Simulation summary

detailed balance with unit sticking on RPBE//rev-vdW-DF2 gives CH3CH(CH3)NCHCH3 adsorbed on Al-terminated θ-CuAl2(001) (remark: the same calculation in rev-vdW-DF2 missed its lab check on binding energies) a log₁₀ of the desorption rate coefficient in s⁻¹ at 200 °C of 10.4, a log₁₀ of the desorption rate coefficient in s⁻¹ at 300 °C of 11.9 and a log₁₀ of the desorption rate coefficient in s⁻¹ at 400 °C of 12.9. HSE predicts that Cr on Mg's site in MgO (space group Fm-3m) (in its lowest form at each charge) (remark: the supercell may bias an open shell's anisotropy; not checked against measurements) has a ∂E^f/∂ε_biax, (001) plane, tensile ε > 0, q = +1, E_F = VBM of 14 meV/% and a rate of change of formation energy with axial tensile strain, stress applied along [110] only, charge +1, electron chemical potential at the valence band maximum of 7 meV/%. LC-ωPBE-D3(BJ)/SMD//B3LYP-D4 with no outer waters gives the aqueous equilibrium [Fe(C2H3O2)(H2O)5]²⁺ + C2H3O2⁻ ⇌ [Fe(C2H3O2)2(H2O)4]⁺ + H2O (ligand, in any protonation state: acetate) (remark: the same calculation in ωB97M-V/SMD missed its lab check; the method's mean absolute error on like measurements is 8.8 log units) a log K for binding at 25 °C of 11.5. rev-vdW-DF2 predicts that Ti(N(CH3)2)(NH3)Cp adsorbed on N/Ti-terminated TiN(100) has a length of the longest C-C bond within the adsorbed species of 1.43 angstrom. HSE gives near-interfacial V_O defect with one H atom added, a-Al2O3 on a-InGaZnO4 (d_int = 1.4 Å (in a-Al2O3, from interface #2)) (remark: one site in one model; a nearby site is lower; a lower state of another sort isn't counted; a lower structure may be missing; the passivant doesn't stay bonded at the defect; includes a wider rearrangement of the stack; its depth differs with its charge; not checked against measurements) a detachment energy of hydrogen as a free atom when the Fermi level lies at the valence band edge of amorphous InGaZnO4 of 5.06 eV, an energy gain on capture of a free H atom (positive if bound), Fermi level at the centre of the a-InGaZnO4 gap of 3.74 eV and an E_b(H) at E_F = E_C of a-InGaZnO4 (vs. free H atom, E_b > 0 means bound) of 2.43 eV. PW6B95-D3(BJ)//ωB97X-D3(BJ) predicts that the reaction of TiBr4 with SiHCl3 to form Ti(SiCl3)Br3 and HBr in the gas phase (remark: not checked against measurements) has a 298 K reaction enthalpy of 150.1 kJ/mol. r2SCAN+rVV10 predicts that Se interstitial inside the layer of free-standing monolayer 1T-PtSe2 (remark: the same atoms are lower as another defect; such values missed their lab check) has a charge-state transition level (2+/+) referenced to the VBM of -0.62 eV, a charge-state transition level (2+/+) under the CBM of 2.19 eV, a vacuum-referenced (+2/+1) charge transition level of -6.57 eV, a charge-state transition level (+/0) referenced to the VBM of 0.20 eV, a charge-state transition level (+/0) under the CBM of 1.37 eV and a vacuum-referenced (+1/0) charge transition level of -5.75 eV. r2SCAN+rVV10 gives an adatom of N on the S face on free-standing monolayer MoSSe (Janus 2H) (remark: the same atoms are lower as another defect; not checked against measurements) a binding energy of the free neutral atom to the sheet (positive if bound) of 1.20 eV. transition-state theory on r2SCAN+rVV10 predicts that the reaction OH* + nPrCOOH → C4H7O2* + H2O (nPrCOOH = butanoic acid) on amorphous HfO2 with 6.7 OH per nm² (1.19 nm² cell, gas at 10 Pa) (remark: this method missed its lab check on sticking probabilities; an upper limit; no saddle was found; one patch of a glass that a learned potential made; other bonds change too; with estimated vibrations) has a log10 of the net turnover frequency in s⁻¹ at 150 °C, neglecting competing reactions of 4.4, a log10 of the net turnover frequency in s⁻¹ at 250 °C, neglecting competing reactions of 4.4, a log10 of the net turnover frequency in s⁻¹ at 350 °C, neglecting competing reactions of 4.3 and a log10 of the net turnover frequency in s⁻¹ at 450 °C, neglecting competing reactions of 4.3. PW6B95-D3(BJ)//ωB97X-D3(BJ) predicts that RhH(CO)3 + SiH2Cl2 → RhH(SiH2Cl)Cl(CO)3 (gas phase, oxidative addition) (remark: the same calculation in ωB97M-V missed its lab check on activation energies) has an enthalpy barrier at 298 K with respect to the free reactants on the singlet potential energy surface of 60.4 kJ/mol. LDA on r2SCAN+rVV10 geometries predicts that a free-standing (101) slab of tetragonal (P42/nmc) ZrO2 with 2 cation layers (hkl for a 3.6 × 3.6 × 5.2 Å cell, adsorbate-free, in-plane cell optimized, areas quoted as cleaved) (remark: not checked against measurements) has a polymorph energy of the bulk from which the slab was cut, measured from the monoclinic (P21/c) bulk of 54.7 meV per cation. rev-vdW-DF2 gives an ordered monolayer of the thiol C6H6S (R-SH → RS* + ½ H2, R = phenyl) on bare Mo(110) surface (coverage 4.09 molecules nm⁻², 2 per surface cell) an average number of bonds between adsorbate and surface, N_b of 3 per molecule and a mean molecule–substrate sulfur–molybdenum bond distance of 2.44 angstrom. transition-state theory on r2SCAN+rVV10 predicts that RuO4 adsorbed on a full inhibitor layer of aniline (bound by aniline → C6H6N* + ½ H2; 5.4 per nm²), less one molecule per cell, on clean Cu(111) surface (1.48 nm² surface unit cell) (remark: not checked against measurements; it binds more strongly between the inhibitors; the adsorbed precursor is ionized, so this holds only at about one per cell; with estimated vibrations) has an activation energy of non-dissociative desorption at 250 °C (Arrhenius) of 0.58 eV, a log10 of the prefactor of molecular desorption in s⁻¹ at 250 °C of 15.4, a lg(k_des/s⁻¹), molecular desorption, T = 150 °C of 8.5, a lg(k_des/s⁻¹), molecular desorption, T = 250 °C of 9.8 and a lg(k_des/s⁻¹), molecular desorption, T = 350 °C of 10.7. r2SCAN-D4//ωB97X-D3(BJ) predicts that the gas-phase dissociative electron attachment e⁻ + La(OH)3 → La(OH)2⁻ + OH (remark: not checked against measurements) has a thermodynamic threshold energy at 0 K of 4.63 eV. optB88-vdW//rev-vdW-DF2 gives the reaction CHNC* → CH* + CN* on Ru(0001) (remark: not checked against measurements) an energy change of the surface reaction, each species adsorbed on its own of -0.93 eV. ωB97M-V//r2SCAN+rVV10 predicts that Ti(NMe2)4 adsorbed on bare β-Ga2O3(010) (undissociated, 0.73 molecules/nm²) (remark: not checked against measurements; partly dissociated, with a bond stretched by over 18%; the surface is metastable, as it has a lower form; a bond of the surface opens) has an adsorption energy, defined as E(adsorbate/surface) − E(surface) − E(free adsorbate) of -5.08 eV. r2SCAN+rVV10//rev-vdW-DF2 predicts that the reaction CHCHCCH* → CHCCHC* + H* on Ir(211) (remark: the same calculation in rev-vdW-DF2 missed its lab check) has an activation energy from the adsorbed reactant of 0.73 eV. transition-state theory with Eckart tunneling on r2SCAN-D4//ωB97X-D3(BJ) gives the protonolysis reaction TaBr5(g) + HI(g) → TaBr4I(g) + HBr(g) (remark: the same calculation in ωB97M-V missed its lab check on rates) a common logarithm of the high-pressure limiting rate coefficient in cm³ molecule⁻¹ s⁻¹ at 100 °C of -15.8, a common logarithm of the high-pressure limiting rate coefficient in cm³ molecule⁻¹ s⁻¹ at 200 °C of -15.3, a common logarithm of the high-pressure limiting rate coefficient in cm³ molecule⁻¹ s⁻¹ at 300 °C of -14.9 and a common logarithm of the high-pressure limiting rate coefficient in cm³ molecule⁻¹ s⁻¹ at 400 °C of -14.6. rev-vdW-DF2//r2SCAN+rVV10 predicts that the reaction [C5H7O2]* + Hf(NO3)4 → NO3* + [C5H7O2]Hf(NO3)3 at a full inhibitor layer of acetylacetone (enol) (bound by Hacac + NH2* → C5H7O2* + NH3; 3.4 per nm²) on a-Si3N4 slab terminated by NH2 (4.3 nm⁻²) and NH (4.3 nm⁻²) (1.16 nm² surface unit cell) (remark: not checked against measurements; its edge-sharing tetrahedra may be unusually reactive; one patch of a glass that a learned potential made; the slab has a lower form) has a reaction energy to the adsorbed products, relative to the separated reactants of -0.48 eV and an E(separated products) − E(separated reactants) of -0.60 eV. PBE0-D3(BJ)/SMD//B3LYP-D4 predicts that the Ge(SiH3)F2-H + CH3CO3H reaction in water (Ge-H bond oxidation, SiGe cluster model) (microsolvated by 3 additional H2O, c(etchant) = 1 mol/L, oxidation in multiple steps) (remark: this method missed its lab check; ωB97M-V's barriers for Ge and SiGe are far above those from measured etch rates) has an overall free-energy barrier ΔG‡ (25 °C, largest climb from the reactants or any earlier minimum) of 115.2 kJ/mol and a log10 of the Eyring rate constant per bond (s⁻¹) at 25 °C and 1 M etchant of -7.4. ωB97M-V//ωB97X-D3(BJ) predicts that the gas-phase dissociation Mo(CO)3(PMe3)⁺ → Mo(CO)2(PMe3) + CO⁺ (remark: not checked against measurements) has a dissociation energy at 0 K of 9.21 eV. r2SCAN+rVV10 predicts that yttrium-doped HfO2 in the polar Pca2_1 phase, Y on 6.25% of cation sites with compensating V_O on 1.56% of O sites (biaxially strained (-1%) (001) film, one Hf30Y2O63 special quasi-random supercell, monodomain state, direction 1 the long axis and direction 3 the polar axis, with P measured from fluorite) (remark: not checked against measurements) has a d33,f along the film normal of -2.67 pm/V. detailed balance with unit sticking on r2SCAN+rVV10//rev-vdW-DF2 predicts that SiH3CH2CHCH2 on the silicon-terminated PtSi(011) surface, Miller index referred to axes b < a < c (remark: the same calculation in rev-vdW-DF2 missed its lab check on binding energies) has a log₁₀ of the desorption rate coefficient in s⁻¹ at 200 °C of -2.6, a log₁₀ of the desorption rate coefficient in s⁻¹ at 300 °C of 1.0 and a log₁₀ of the desorption rate coefficient in s⁻¹ at 400 °C of 3.5. PBE0-D3(BJ)/SMD//B3LYP-D4 gives the aqueous cleavage of the Si-N bond of Si(NHSiH3)(NH2)2-NHSiH3 (a cluster model of silicon nitride) by water (3 further explicit waters, in pure water, associative path) (remark: this method missed its lab check) a ΔG of the product complex vs. separated reactants (25 °C) of -33.2 kJ/mol.